Crystal; Symmetry; System; Functional; Result; experiment
CsMo6Te7; No. 148; -; r²SCAN; "density 6.57 g/cm^3; energy above the convex hull of competing phases -1 meV/atom; E_coh per atom 4.07 eV per atom; Fermi-level density of states 0.31 per eV per atom"; -
Ba4Sn11NbO16; Pm; -; r²SCAN; "density 5.87 g/cm^3; energy above the convex hull of competing phases 168 meV/atom; E_coh per atom 4.84 eV per atom"; -
Sr2Ir3O8; No. 166; -; r²SCAN; "density 7.98 g/cm^3; energy above the convex hull of competing phases 45 meV/atom; E_coh per atom 5.26 eV per atom; Fermi-level density of states 0.40 per eV per atom"; -
Sr7MgMn4Sb4O24; No. 1; -; r²SCAN; "density 5.78 g/cm^3; energy above the convex hull of competing phases 43 meV/atom; E_coh per atom 5.06 eV per atom"; -
Fe3Ga2Si2; No. 139; -; r²SCAN; "density 7.28 g/cm^3; energy above the convex hull of competing phases 159 meV/atom; E_coh per atom 4.19 eV per atom; Fermi-level density of states 0.40 per eV per atom"; -
Lu8Y7ScO24; P-3m1; -; r²SCAN0; "density 7.09 g/cm^3; energy above the convex hull of competing phases 107 meV/atom"; -
Cu2HgSe3; No. 160; -; r²SCAN+rVV10; "density 6.93 g/cm^3; energy above the convex hull of competing phases 147 meV/atom; E_coh per atom 2.92 eV per atom; Fermi-level density of states 0.32 per eV per atom"; -
BaCu3Si2; No. 63; -; r²SCAN; "density 6.23 g/cm^3; energy above the convex hull of competing phases 64 meV/atom; E_coh per atom 4.08 eV per atom; Fermi-level density of states 0.36 per eV per atom"; -
Nb9O21(AsO4); I-4; -; r²SCAN+rVV10; "density 4.63 g/cm^3; E_coh per atom 6.64 eV per atom"; -
Cr4Al; No. 87; -; r²SCAN; "density 5.91 g/cm^3; energy above the convex hull of competing phases -21 meV/atom; E_coh per atom 3.62 eV per atom"; -
Sc4ZrN5; No. 71; -; DFT-LDA; "density 5.16 g/cm^3; energy above the convex hull of competing phases 4 meV/atom; Fermi-level density of states 0.14 per eV per atom"; -
Ti2ON2; No. 36; -; r²SCAN+rVV10; "density 2.86 g/cm^3; energy above the convex hull of competing phases 214 meV/atom; E_coh per atom 6.50 eV per atom"; -
LiHfS2; No. 160; -; r²SCAN; "density 5.80 g/cm^3; energy above the convex hull of competing phases 75 meV/atom; E_coh per atom 5.11 eV per atom; Fermi-level density of states 0.31 per eV per atom"; -
Ag3SbTe3; Pnma; -; r²SCAN+rVV10; "density 6.89 g/cm^3; energy above the convex hull of competing phases 40 meV/atom; E_coh per atom 2.89 eV per atom"; -
ZrNi2Si2; I4/mmm; -; GGA-PBEsol; "density 6.56 g/cm^3; energy above the convex hull of competing phases -25 meV/atom; Fermi-level density of states 0.54 per eV per atom"; -
Er2CI2; No. 164; -; HSE; "density 6.99 g/cm^3; energy above the convex hull of competing phases -11 meV/atom"; -
YAlGeO5; No. 55; -; r²SCAN; "density 5.27 g/cm^3; energy above the convex hull of competing phases -19 meV/atom; E_coh per atom 6.24 eV per atom"; -
ScZrFe4; No. 216; -; r²SCAN; "density 6.76 g/cm^3; energy above the convex hull of competing phases -11 meV/atom; E_coh per atom 4.94 eV per atom; Fermi-level density of states 0.34 per eV per atom"; -
Ga7Te10; No. 155; -; r²SCAN; "density 5.28 g/cm^3; energy above the convex hull of competing phases -3 meV/atom; E_coh per atom 2.92 eV per atom"; -
cation-ordered wurtzite Zn3WN4; -; -; r²SCAN+rVV10; "density 7.50 g/cm^3; energy above the convex hull of competing phases -172 meV/atom; E_coh per atom 4.53 eV per atom"; -
RhBe16Sn7Ge8As32; P-4; -; r²SCAN; "density 5.06 g/cm^3; energy above the convex hull of competing phases 44 meV/atom; E_coh per atom 3.53 eV per atom; Fermi-level density of states 0.09 per eV per atom"; -
Cd2Zn2Te3Se; No. 5; -; r²SCAN; "density 5.64 g/cm^3; energy above the convex hull of competing phases 25 meV/atom; E_coh per atom 2.41 eV per atom"; -
stibiopalladinite (Pd5Sb2); -; spin-restricted; r²SCAN; "density 10.29 g/cm^3; E_coh per atom 3.99 eV per atom; Fermi-level density of states 0.488 per eV per atom"; Pd5Sb2 (stibiopalladinite, P63cm): density = 10.8 g/cm³ (calculated from X-ray cell)
Nb2VAlB8; P6/mmm; -; r²SCAN; "density 5.57 g/cm^3; energy above the convex hull of competing phases 33 meV/atom; E_coh per atom 6.45 eV per atom; Fermi-level density of states 0.29 per eV per atom"; -
Fe2Co3Ge; P-3m1; -; r²SCAN; "density 8.62 g/cm^3; energy above the convex hull of competing phases 5 meV/atom; E_coh per atom 4.77 eV per atom; Fermi-level density of states 0.17 per eV per atom"; -
ZrTaZn6; P4/mmm; -; r²SCAN; "density 8.89 g/cm^3; energy above the convex hull of competing phases 49 meV/atom; E_coh per atom 3.00 eV per atom; Fermi-level density of states 0.46 per eV per atom"; -
KClF4; No. 140; -; r²SCAN+rVV10; "density 2.58 g/cm^3; energy above the convex hull of competing phases -95 meV/atom; E_coh per atom 2.56 eV per atom"; -
Na2MgAlF7 weberite; -; -; r²SCAN+rVV10; "density 3.03 g/cm^3; energy above the convex hull of competing phases -1 meV/atom; E_coh per atom 4.89 eV per atom"; density = 2.97 g/cm³ (weberite, calculated from X-ray cell)
ZnIn2SnP4; No. 121; -; r²SCAN; "density 4.62 g/cm^3; energy above the convex hull of competing phases 7 meV/atom; E_coh per atom 3.20 eV per atom"; -
Tb3GaTe2; No. 12; -; r²SCAN+rVV10; "density 7.88 g/cm^3; energy above the convex hull of competing phases 15 meV/atom; Fermi-level density of states 0.23 per eV per atom"; -
Tl2Zn3F8; No. 12; -; r²SCAN+rVV10; "density 6.09 g/cm^3; energy above the convex hull of competing phases 54 meV/atom; E_coh per atom 3.68 eV per atom"; -
β-As2Te3; R-3m; -; r²SCAN+D4; "density 6.20 g/cm^3; energy above the convex hull of competing phases 19 meV/atom"; As2Te3 (monoclinic, C2/m): density = 6.25 g/cm³